formula	symmetry	system	theory	calculated width of the largest electronic gap close to E_F [eV]	calculated HOMO-LUMO gap [eV]
Mo2S2SeTe	P3m1	neutral Te-on-S antisite (site 2 of 2), 24-atom cell	HSE06@PBE	0.859	0.859
orthorhombic YAgSeTe	Cmm2	neutral Se vacancy, cell size N_atoms = 32	optB88-vdW	0.856	0.856
tetragonal AgCd2InSe4	I-42m	Au substituting for Ag, 1 of 4 replaced	DFT-r2SCAN	0.484	0.484
FrMnSb	P4/nmm	neutral Fr interstitial, 24-atom cell	DFT-PBEsol	0.247	0.000